DFT results

* aqueous reaction Zn(OH)(H$_2$O)$_2$-OZn(OH)(H$_2$O)$_2$ + HF (Zn-O scission, cluster model of In, Ga, Zn or Sn oxide, e.g. IGZO, ITO), 3 extra explicit H2O, [etchant] = 1 M, incoming ligand coordinates to the metal first: ωB97M-V/SMD//B3LYP-D4 (remark: this method missed its lab check; includes the metal's uptake of water; the metal may hold too few waters; forms with a further bridge, which can be much lower, were left out) ΔE‡_el (separated reactants → TS1, Zn-F bond formation) -96.2 kJ/mol
* a-InGaZnO (In:Ga:Zn = 1:3:6), O atom (neighbours Ga at 1.84 Å (which has 4 O), Zn at 1.84 Å (3 O), Ga at 1.87 Å (4 O); 3.2 Å from the defect) at an O vacancy (charge +2; the missing O was bonded to 2 Ga and 1 Zn; nearest metals Ga at 1.8 Å, Zn at 1.9 Å, Ga at 2.7 Å, In at 3.1 Å and Zn at 3.1 Å): r2SCAN (remark: such values missed their lab check; a learned potential made the glass) ¹⁷O quadrupole coupling C_Q (eQV_zz/h) 5.61 MHz, asymmetry parameter η of the electric field gradient tensor 0.55
* NiSi (Pnma), randomly placed Zr atoms on Si sites, 3.1 per 100 lattice sites, or 6% of the Si sites: PBEsol (remark: many defects may have changed form on relaxing) shortest Zr–Zr distance 2.96 angstrom, d$_{min}$(Zr–Si) 2.65 angstrom, d$_{min}$(Zr–Ni) 2.44 angstrom, shortest Si–Si distance 2.44 angstrom, d$_{min}$(Si–Ni) 2.19 angstrom, shortest Ni–Ni distance 2.39 angstrom
* (101) α-cristobalite SiO$_2$ bearing 4.9 NH$_2$ groups per nm², etch step (*O)SiF3 + HF(g) + H2O(g) → *OH + H2O(g) + SiF4(g) (HF breaking the last Si-O back bond, with H2O as the proton's relay; once the site has reacted with 2 HF), periodic slab with a lateral area of 1.63 nm²: r²SCAN+rVV10 (remark: the saddle covers only a later part of the step; the surface is metastable, as it has a lower form) ΔE$_{ZPE}$ of the transition state vs. separated reactants 0.17 eV
* the reactant complex of the gas-phase protolysis PtCl2(CO)2 + (CH3)2NNH2 → Pt(CH3N(CH3)NH)Cl(CO)2 + HCl, singlet: ωB97X-D3(BJ) d(H–Cl) for the bond formed by the reaction 2.59 angstrom, H–Cl Mayer BO (bond made in the reaction) 0.05
* bare W(110), surface W atom (bonded to 10 W, and to 2 C and Mo of the adsorbate; 0.1 Å above the adsorbate-free surface's top heavy atom) beside intact adsorbed Mo(C6H6)2, coverage 0.88 per nm²: PBEsol ΔSCF on r²SCAN+rVV10 geometries (remark: its lab check passed, but had no case like this; partly dissociated, with a bond stretched by over 18%) W 4f7/2 BE (vs. E$_F$, one-point calibration to experiment) 31.37 eV, W 4f7/2 core-level shift with respect to the substrate line -0.02 eV
* N dangling bond (backed by two Si) near the interface of Si$_3$N$_4$ on the polar faces of GaN, 3.3 Å into the amorphous Si3N4 from interface 1, the Ga face, (0001), of GaN against Si3N4, total charge 0, reaction: N• + H2 → N-H + H: r2SCAN (remark: one path at one site in one model; only H's modes are counted; not checked against measurements) zero-point vibrational energy (ZPVE) correction to the forward barrier height, with H -0.112 eV, zero-point energy of the transition state minus that of the reactant state, with deuterium -0.079 eV, zero-point energy correction to the reverse barrier for hydrogen -0.087 eV, zero-point energy correction to the reverse barrier for deuterium -0.061 eV, zero-point energy of the products minus that of the reactants, with hydrogen -0.026 eV, ZPE(final state) − ZPE(initial state), D isotope -0.018 eV
* ligand redistribution AlH(CH$_3$)$_2$(g) + BBr$_3$(g) → AlH(CH$_3$)Br(g) + BBr$_2$CH$_3$(g): PBE0-D3(BJ)//ωB97X-D3(BJ) (remark: not checked against measurements) molar reaction enthalpy Δ$_r$H at T = 298 K -119.0 kJ/mol